Simulation summary

Ta3AlB8 [P6/mmm] by r²SCAN -> density 10.18 g/cm³, energy above competing phases 116 meV/atom, cohesive energy 6.91 eV/atom, states at Fermi level 0.27 per eV per atom
Ba2PbO3 [P21/c] by r²SCAN -> density 6.98 g/cm³, energy above competing phases 5 meV/atom, cohesive energy 4.88 eV/atom
Cu8Zn15BeAl8S32 [I-4] by B3LYP -> density 3.58 g/cm³, energy above competing phases 5 meV/atom
Ba6MgHf(BO3)6 [R-3] by r²SCAN -> density 5.22 g/cm³, energy above competing phases 19 meV/atom, cohesive energy 6.46 eV/atom
Hf2Zr3In3 [Immm] by r²SCAN -> density 9.17 g/cm³, energy above competing phases 5 meV/atom, cohesive energy 4.95 eV/atom, states at Fermi level 0.70 per eV per atom
Y7CdZr8N16 [P-1] by r²SCAN -> density 6.68 g/cm³, energy above competing phases 56 meV/atom, cohesive energy 6.59 eV/atom, states at Fermi level 0.24 per eV per atom
GeTe7S16 [R-3m] by HSE06+D3 -> density 4.48 g/cm³, energy above competing phases 150 meV/atom
TiMnPt2 [I4/mmm] by r²SCAN -> density 13.63 g/cm³, energy above competing phases 7 meV/atom, cohesive energy 5.69 eV/atom, states at Fermi level 0.50 per eV per atom
Cu2CdSiS4 [Pc] by r2SCAN+rVV10 -> density 4.34 g/cm³, energy above competing phases 13 meV/atom, cohesive energy 3.97 eV/atom; vs experiment: Cu2CdSiS4 (orthorhombic, Pmn21): density = 4.27 g/cm³ (X-ray density)
Si2Te3 [P-31m] by r2SCAN+rVV10 -> density 5.15 g/cm³, energy above competing phases 97 meV/atom, cohesive energy 3.43 eV/atom, states at Fermi level 0.41 per eV per atom; vs experiment: Si2Te3 (hexagonal, P-31c): density = 4.5 g/cm³
Zr4PdCd [P4/mmm] by r²SCAN -> density 7.59 g/cm³, energy above competing phases 1 meV/atom, cohesive energy 4.96 eV/atom, states at Fermi level 0.72 per eV per atom
Li4Ti3Nb2V3O16 [Cm] by r²SCAN -> density 4.36 g/cm³, energy above competing phases 26 meV/atom, cohesive energy 6.14 eV/atom
Zr2ON2 [C2/m] by r2SCAN+rVV10 -> density 6.21 g/cm³, energy above competing phases 48 meV/atom, cohesive energy 7.28 eV/atom
HfTiSe4 [P2/m] by r2SCAN+rVV10 -> density 6.33 g/cm³, energy above competing phases 15 meV/atom, cohesive energy 5.14 eV/atom
Mn4Fe2Ga3 [I4/mmm] by r²SCAN -> density 7.36 g/cm³, energy above competing phases 67 meV/atom, cohesive energy 3.53 eV/atom, states at Fermi level 0.52 per eV per atom
AgBi4S7 [Cm] by r2SCAN+rVV10 -> density 6.61 g/cm³, energy above competing phases 46 meV/atom, cohesive energy 3.26 eV/atom, states at Fermi level 0.36 per eV per atom